crystal, space group, case, theory, remark, result
Rb2H2SeO2Cl4, Cmc21, "N substituting for O (N_O) (3-fold site), substituted fraction x = 1/8", r²SCAN, doubtful: the cell's symmetry or starting geometry may have kept it from a lower structure, ΔE_sub 4.86 eV
Mn2CoO6, P-31m, -, rVV10, doubtful, GH 43.13 GPa; aggregate Young's modulus Y (VRH) 110.3 GPa; C11 324.6 GPa; C12 82.99 GPa; C13 21.32 GPa; C33 67.63 GPa
Fe6SiSn2, P-62m, -, PET-OMat-S (machine-learned potential), -, GH 28.08 GPa; aggregate Young's modulus Y (VRH) 77.69 GPa; C11 157.5 GPa; C12 122.5 GPa; C13 75.17 GPa; C33 150.0 GPa
La4PdPt3Ge4N4, I-42m, -, PET-OMat-S (machine-learned potential), -, bulk modulus B0 123 GPa
YbRu2P2, I4/mmm, -, GGA-PBEsol, "doubtful: the average over energy may be far from the value at the Fermi level itself, and can even change the other way", DOS within ~0.4 eV of EF 1.969 states/eV per atom
Zn2GeSi2O8, C2/m, -, WC, doubtful: it includes the strain energy of another functional's geometry, ΔEf -2.04 eV per atom
La5Ag2Sb, I4/mcm, "neutral interstitial N atom (N_i), supercell size: 32 atoms", r2SCAN+SOC, -, DOS within ~0.4 eV of EF 1.106 states/eV per atom
AlGaGe2O7, Cc, -, r²SCAN, -, effective mass of electrons 0.36 m_0